harmonic transition-state theory on RPBE//rev-vdW-DF2 predicts that the reaction Pt(CH3)3(Cp)* → Pt(CH3)2(Cp)* + CH3* on Pt(111) (remark: the reactant is unbound in this method, so this means little) has a lg(k_fwd/s⁻¹) at 200 °C of -0.2, a lg(k_fwd/s⁻¹) at 300 °C of 2.5 and a lg(k_fwd/s⁻¹) at 400 °C of 4.4.
harmonic transition-state theory on optB88-vdW//rev-vdW-DF2 gives the reaction Al(CH3O)(CH3)2* → Al(CH3O)(CH3)* + CH3* on Al-terminated D023-ZrAl3(110) (remark: the same calculation in rev-vdW-DF2 missed its lab check on barriers; no saddle, as the path falls straight to the products) a lg(k_fwd/s⁻¹) at 200 °C of 13.0, a lg(k_fwd/s⁻¹) at 300 °C of 13.1, a lg(k_fwd/s⁻¹) at 400 °C of 13.1, a log10 kb (s⁻¹ per site, unit coverages) at 300 °C of 11.0 and a log10 of the reaction probability per incident gas molecule at 300 °C of 0.0.
harmonic transition-state theory on optB88-vdW//rev-vdW-DF2 gives O2* → 2 O* on dmpd-precovered Ru(10-15) (1.2 dmpd nm⁻²) (1.69 nm² cell, dmpd: 2,4-dimethylpentadienyl) (remark: the same calculation in rev-vdW-DF2 missed its lab check on clean surfaces' barriers; an adsorbed state may be short-lived; it may split as it lands) a lg(k_fwd/s⁻¹) at 200 °C of 13.0, a lg(k_fwd/s⁻¹) at 300 °C of 13.1 and a lg(k_fwd/s⁻¹) at 400 °C of 13.1.
harmonic transition-state theory on optB88-vdW//rev-vdW-DF2 gives HCOOH* → CHOH* + O* on Mo(321) precovered with 7.2 Cl/nm² (surface cell area 1.11 nm²) (remark: the same calculation in rev-vdW-DF2 missed its lab check on clean surfaces' barriers; the layer rearranges into a higher form than its reference, and a lower one may exist) a lg(k_fwd/s⁻¹) at 200 °C of 10.0, a lg(k_fwd/s⁻¹) at 300 °C of 10.5, a lg(k_fwd/s⁻¹) at 400 °C of 10.9 and a log10 kb (s⁻¹ per site, unit coverages) at 300 °C of 1.2.
harmonic transition-state theory on r2SCAN+rVV10//rev-vdW-DF2 gives the surface reaction cyclo[CH(SiH)CHCHCHCH](ads) → Cp(ads) + SiH(ads) on Si-terminated HfSi(210) (b < c < a setting) (remark: the same calculation in rev-vdW-DF2 missed its lab check on barriers) a lg(k_fwd/s⁻¹) at 200 °C of 6.1, a lg(k_fwd/s⁻¹) at 300 °C of 7.4, a lg(k_fwd/s⁻¹) at 400 °C of 8.3 and a log10 kb (s⁻¹ per site, unit coverages) at 300 °C of 4.7.
harmonic transition-state theory on r2SCAN+rVV10//rev-vdW-DF2 gives the reaction CHCCHCHCCH2C* + O* → CCH2CCHCHCC* + OH* on Ir(100) (remark: the same calculation in rev-vdW-DF2 missed its lab check on barriers) a 200 °C forward rate constant per site at unit coverages, log10(k/s⁻¹) of -0.9, a 300 °C forward rate constant per site at unit coverages, log10(k/s⁻¹) of 1.6, a 400 °C forward rate constant per site at unit coverages, log10(k/s⁻¹) of 3.4 and a log10 kb (s⁻¹ per site, unit coverages) at 300 °C of 3.1.
harmonic transition-state theory on RPBE//rev-vdW-DF2 predicts that Hf(N(CH3)2)_ads + H_ads → Hf_ads + HN(CH3)2_ads on a HfN(100) slab with a mixed Hf/N top layer (remark: the saddle is only one stage's, and another may be higher; DFT didn't follow the whole path) has a 200 °C forward rate constant per site at unit coverages, log10(k/s⁻¹) of -7.9, a 300 °C forward rate constant per site at unit coverages, log10(k/s⁻¹) of -4.2, a 400 °C forward rate constant per site at unit coverages, log10(k/s⁻¹) of -1.6 and a log10 kb (s⁻¹ per site, unit coverages) at 300 °C of 8.7.
harmonic transition-state theory on r2SCAN+rVV10//rev-vdW-DF2 gives CH3F* → CH3* + F* on the Mo/Si-terminated (110) surface of tetragonal MoSi2 (remark: the same calculation in rev-vdW-DF2 missed its lab check on barriers) a lg(k_fwd/s⁻¹) at 200 °C of 4.5, a lg(k_fwd/s⁻¹) at 300 °C of 6.1, a lg(k_fwd/s⁻¹) at 400 °C of 7.3, a log10 kb (s⁻¹ per site, unit coverages) at 300 °C of -5.1 and a log10 of the reaction probability per incident gas molecule at 300 °C of -4.7.
harmonic transition-state theory on r2SCAN+rVV10//rev-vdW-DF2 predicts that surface decomposition of CH3Cl* to CH3* + Cl* on the Al termination of Ni2Al3(10-11) (remark: the same calculation in rev-vdW-DF2 missed its lab check on barriers) has a lg(k_fwd/s⁻¹) at 200 °C of 11.7, a lg(k_fwd/s⁻¹) at 300 °C of 12.0, a lg(k_fwd/s⁻¹) at 400 °C of 12.2, a log10 kb (s⁻¹ per site, unit coverages) at 300 °C of -12.7 and a log10 of the reaction probability per incident gas molecule at 300 °C of 0.0.
harmonic transition-state theory on optB88-vdW//rev-vdW-DF2 gives the elementary step AlCl3* → AlCl2* + Cl* on RhAl(110) (Al/Rh termination, PF3 precoverage 3.0 nm⁻²) (surface cell area 1.01 nm²) (remark: the same calculation in rev-vdW-DF2 missed its lab check on clean surfaces' barriers; the layer rearranges into a higher form than its reference, and a lower one may exist; no saddle was found on the path; may be too fast, as any rise to the separated fragments isn't counted) a lg(k_fwd/s⁻¹) at 200 °C of 10.6, a lg(k_fwd/s⁻¹) at 300 °C of 11.1, a lg(k_fwd/s⁻¹) at 400 °C of 11.5 and a decadic logarithm of the reactive sticking coefficient at 300 °C in the absence of blocking by the layer of 0.0.
harmonic transition-state theory on RPBE//rev-vdW-DF2 predicts that Rh(CH2CHCH2)3(a) → Rh(CH2CHCH2)2(a) + CH2CHCH2(a) on Rh(111) precovered with 3.8 × 10¹⁴ NH/cm² (surface cell area 1.57 nm²) (remark: only an estimate, as no saddle converged; may be too fast, as any rise to the separated fragments isn't counted; the reactant is unbound in this method, so this means little) has a lg(k_fwd/s⁻¹) at 200 °C of 12.9, a lg(k_fwd/s⁻¹) at 300 °C of 13.0 and a lg(k_fwd/s⁻¹) at 400 °C of 13.0.
harmonic transition-state theory on r2SCAN+rVV10//rev-vdW-DF2 gives the reaction Ni(tmeda)Cl2* → NiCl2* + tmeda* on Al/Ni-terminated NiAl(110) precovered with 5.5 C2H5 per nm² (1.64 nm² cell, tmeda: tetramethylethylenediamine) (remark: the same calculation in rev-vdW-DF2 missed its lab check on clean surfaces' barriers; the layer has a lower arrangement that the search missed; the search may have missed a lower arrangement of the layer; DFT didn't follow the whole path; may be too fast, as any rise to the separated fragments isn't counted; may be bound too weakly, as this method favours another spin) a lg(k_fwd/s⁻¹) at 200 °C of 5.8, a lg(k_fwd/s⁻¹) at 300 °C of 7.2 and a lg(k_fwd/s⁻¹) at 400 °C of 8.1.
harmonic transition-state theory on rev-vdW-DF2 gives the reaction Cu(hfac)(cod)* + H* → Cu(cod)* + Hhfac* on Al/Cu-terminated θ-CuAl2(101) (Hhfac: hexafluoroacetylacetone (enol), cod: 1,5-cyclooctadiene, hfac: hexafluoroacetylacetonate) (remark: this method missed its lab check on barriers; the saddle is only one stage's, and another may be higher; a lower path, on which other bonds change too, may exist; a much lower path may exist; DFT didn't follow the whole path) a 200 °C forward rate constant per site at unit coverages, log10(k/s⁻¹) of -11.2, a 300 °C forward rate constant per site at unit coverages, log10(k/s⁻¹) of -7.0, a 400 °C forward rate constant per site at unit coverages, log10(k/s⁻¹) of -4.1 and a log10 kb (s⁻¹ per site, unit coverages) at 300 °C of -6.1.
harmonic transition-state theory on optB88-vdW//rev-vdW-DF2 gives the reaction TiCpCl3* → TiCpCl2* + Cl* on Al-terminated γ-TiAl(110) precovered with 5.8 C2H5 per nm² (surface cell area 1.37 nm²) (remark: the same calculation in rev-vdW-DF2 missed its lab check on clean surfaces' barriers; the surface itself rearranges; the layer rearranges into a higher form than its reference, and a lower one may exist; may include a further rebuilding of the surface; a lower path, on which other bonds change too, may exist; may be too fast, as any rise to the separated fragments isn't counted) a lg(k_fwd/s⁻¹) at 200 °C of -5.1, a lg(k_fwd/s⁻¹) at 300 °C of -1.9, a lg(k_fwd/s⁻¹) at 400 °C of 0.4 and a decadic logarithm of the reactive sticking coefficient at 300 °C in the absence of blocking by the layer of -12.6.
harmonic transition-state theory on rev-vdW-DF2 predicts that the reaction Cu(C2H4)* → Cu* + C2H4* on Al/Cu-terminated η2-CuAl(001) (axes b < c < a) (remark: this method missed its lab check on barriers) has a lg(k_fwd/s⁻¹) at 200 °C of 6.2, a lg(k_fwd/s⁻¹) at 300 °C of 7.2, a lg(k_fwd/s⁻¹) at 400 °C of 8.0 and a log10 kb (s⁻¹ per site, unit coverages) at 300 °C of 6.0.
harmonic transition-state theory on optB88-vdW//rev-vdW-DF2 predicts that the reaction Al(CH3CH(CH2)CH3)3* → Al(CH3CH(CH2)CH3)2* + CH3CH(CH2)CH3* on Al/Sc-terminated Al3Sc(111) precovered with 2.5 (Cp) per nm² (surface cell area 2.03 nm²) (remark: the same calculation in rev-vdW-DF2 missed its lab check on clean surfaces' barriers; the surface itself rearranges; may be too fast, as any rise to the separated fragments isn't counted) has a lg(k_fwd/s⁻¹) at 200 °C of 0.3, a lg(k_fwd/s⁻¹) at 300 °C of 2.2 and a lg(k_fwd/s⁻¹) at 400 °C of 3.5.
harmonic transition-state theory on r2SCAN+rVV10//rev-vdW-DF2 predicts that the reaction Co(tmeda)Cl2* + SiH3* → Co(tmeda)Cl* + SiH3Cl* on Co/Si-terminated CoSi2(110) (tmeda: tetramethylethylenediamine) (remark: the same calculation in rev-vdW-DF2 missed its lab check on barriers; only an estimate, as no saddle converged; further bonds break past the saddle) has a 200 °C forward rate constant per site at unit coverages, log10(k/s⁻¹) of 9.1, a 300 °C forward rate constant per site at unit coverages, log10(k/s⁻¹) of 10.2, a 400 °C forward rate constant per site at unit coverages, log10(k/s⁻¹) of 10.9 and a log10 kb (s⁻¹ per site, unit coverages) at 300 °C of 13.1.
harmonic transition-state theory on optB88-vdW//rev-vdW-DF2 predicts that the reaction Ni(iPr-amd)2* → Ni(CH3CH(CH3)NC(CH2)NCH(CH3)CH3)(iPr-amd)* + H* on Ni/Si-terminated NiSi(111) precovered with 0.6 iPr-amd per nm² (1.54 nm² cell, iPr-amd: N,N'-diisopropylacetamidinate) (remark: the same calculation in rev-vdW-DF2 missed its lab check on clean surfaces' barriers; the surface itself rearranges; may be too fast, as any rise to the separated fragments isn't counted) has a lg(k_fwd/s⁻¹) at 200 °C of -1.2, a lg(k_fwd/s⁻¹) at 300 °C of 1.3 and a lg(k_fwd/s⁻¹) at 400 °C of 3.1.
harmonic transition-state theory on RPBE//rev-vdW-DF2 predicts that the reaction Ru(dmbd)(CO)3* → Ru(CO)3* + dmbd* on Al-terminated RuAl(100) precovered with 22.3 Ru per nm² (1.61 nm² cell, dmbd: 2,3-dimethylbutadiene) (remark: an adsorbed state may be short-lived; it may split as it lands; the surface itself rearranges; may include the slab's own magnetism; the layer rearranges into a higher form than its reference, and a lower one may exist; the search may have missed a lower arrangement of the layer; no saddle was found on the path; may be too fast, as any rise to the separated fragments isn't counted) has a lg(k_fwd/s⁻¹) at 200 °C of 7.6, a lg(k_fwd/s⁻¹) at 300 °C of 8.6 and a lg(k_fwd/s⁻¹) at 400 °C of 9.4.
harmonic transition-state theory on RPBE//rev-vdW-DF2 gives the reaction SiCl2CH3* → CH3* + SiCl2* on Sc/Si-terminated ScSi(010) (axes c < a < b) (remark: only an estimate, as no saddle converged) a lg(k_fwd/s⁻¹) at 200 °C of 6.0, a lg(k_fwd/s⁻¹) at 300 °C of 7.4, a lg(k_fwd/s⁻¹) at 400 °C of 8.4 and a log10 kb (s⁻¹ per site, unit coverages) at 300 °C of 9.7.
harmonic transition-state theory on optB88-vdW//rev-vdW-DF2 predicts that the splitting of Ta(CH3O)4* into Ta(CH3O)3* and CH3O* on the aluminum-terminated (110) face of Al3Ta already carrying 10.8 adsorbed oxygen atoms per square nanometer (surface cell area 1.4 nm²) (remark: the same calculation in rev-vdW-DF2 missed its lab check on clean surfaces' barriers; the surface itself rearranges; the layer rearranges into a lower form than its reference; the layer has a lower arrangement that the search missed; the barrier may be too high, as the path starts above the reactants' lowest state; the saddle has no imaginary mode on a rigid slab; counts from the reactant's rearranged layer; the barrier may be too low, as DFT didn't follow the whole path) has a lg(k_fwd/s⁻¹) at 200 °C of 0.8, a lg(k_fwd/s⁻¹) at 300 °C of 3.0 and a lg(k_fwd/s⁻¹) at 400 °C of 4.6.
harmonic transition-state theory on r2SCAN+rVV10//rev-vdW-DF2 gives the fragmentation Ta(CH3O)4(NH2)(a) → Ta(CH3O)3(NH2)(a) + CH3O(a) on (10-11)-oriented ε-TaN with nitrogen termination (remark: the same calculation in rev-vdW-DF2 missed its lab check on barriers; a bond is so stretched that an adsorbate may be little more than its pieces) a lg(k_fwd/s⁻¹) at 200 °C of 11.9, a lg(k_fwd/s⁻¹) at 300 °C of 12.1 and a lg(k_fwd/s⁻¹) at 400 °C of 12.2.
harmonic transition-state theory on r2SCAN+rVV10//rev-vdW-DF2 gives the reaction Si3H8* → SiH3SiHSiH3* + H* on Ru/Si-terminated CsCl-type RuSi(110) precovered with 14.4 Si per nm² (0.97 nm² cell) (remark: the same calculation in rev-vdW-DF2 missed its lab check on clean surfaces' barriers; the surface itself rearranges) a lg(k_fwd/s⁻¹) at 200 °C of 5.8, a lg(k_fwd/s⁻¹) at 300 °C of 6.9, a lg(k_fwd/s⁻¹) at 400 °C of 7.6, a log10 kb (s⁻¹ per site, unit coverages) at 300 °C of 3.4 and a log10 of the reaction probability per incident gas molecule at 300 °C of -5.6.
harmonic transition-state theory on optB88-vdW//rev-vdW-DF2 gives the reaction CoH(PF3)4* → CoH(PF3)3* + PF3* on Co/Si-terminated CoSi(100) precovered with 15.4 Si per nm² (1.56 nm² cell) (remark: the same calculation in rev-vdW-DF2 missed its lab check on clean surfaces' barriers; the layer is metastable; a lower path, on which other bonds change too, may exist) a lg(k_fwd/s⁻¹) at 200 °C of -1.0, a lg(k_fwd/s⁻¹) at 300 °C of 1.6, a lg(k_fwd/s⁻¹) at 400 °C of 3.4, a log10 kb (s⁻¹ per site, unit coverages) at 300 °C of -4.0 and a log10 of the reaction probability per incident gas molecule at 300 °C of -8.5.